1. alpha-GeSe: r²SCAN + spin-orbit coupling (remark: The undoped crystal's own electrons and holes change the coefficient by 10 μV/K or more up to 10¹⁸ per cm³ at 900 K, and the second set's often at heavier doping and lower temperature too. Those values hang on the gap, and on giving electrons and holes the same relaxation time. r2SCAN usually makes a gap too narrow. HSE06 gives these bands a gap of 1.34 eV) undoped carriers of each sign (600 K) 3.6e+15 per cm³, undoped carriers of each sign (900 K) 2.3e+17 per cm³
2. Ga3AsTeSe2 (Cm): HSE06 + spin-orbit coupling undoped carriers of each sign (600 K) 3.4e+15 per cm³, undoped carriers of each sign (900 K) 1.1e+17 per cm³
3. half-Heusler HfIrSb (F-43m): HSE06 + spin-orbit coupling undoped carriers of each sign (900 K) 3.8e+15 per cm³
4. Sr3P4 (Fdd2, #43): HSE06 + spin-orbit coupling undoped carriers of each sign (900 K) 3.2e+16 per cm³
5. AgCdGaTe3 (Cm): r²SCAN + spin-orbit coupling (remark: The undoped crystal's own electrons and holes change the coefficient by 10 μV/K or more up to 10¹⁹ per cm³ at 600 K and up to 10¹⁹ at 900 K, and the second set's often at heavier doping and lower temperature too. Those values, of which some even have their sign reversed, hang on the gap, and on giving electrons and holes the same relaxation time. r2SCAN usually makes a gap too narrow. HSE06 gives these bands a gap of 0.61 eV) undoped carriers of each sign (300 K) 2.3e+16 per cm³, undoped carriers of each sign (600 K) 8.9e+17 per cm³, undoped carriers of each sign (900 K) 5.3e+18 per cm³
6. sulvanite Cu3NbTe4: HSE06 + spin-orbit coupling undoped carriers of each sign (900 K) 2.8e+16 per cm³
7. AgSbS (Pnma, #62): r²SCAN + spin-orbit coupling (remark: The undoped crystal's own electrons and holes change the coefficient by 10 μV/K or more up to 10¹⁸ per cm³ at 300 K, up to 10¹⁹ at 600 K and up to 10²⁰ at 900 K, and the second set's often at heavier doping and lower temperature too. Those values, of which some even have their sign reversed, hang on the gap, and on giving electrons and holes the same relaxation time. r2SCAN usually makes a gap too narrow. HSE06 gives these bands a gap of 0.70 eV) undoped carriers of each sign (300 K) 1.1e+17 per cm³, undoped carriers of each sign (600 K) 4.2e+18 per cm³, undoped carriers of each sign (900 K) 2e+19 per cm³
8. ZrTi2Pt4Sb4 (I-42m, #121): HSE06 + spin-orbit coupling undoped carriers of each sign (900 K) 6.3e+16 per cm³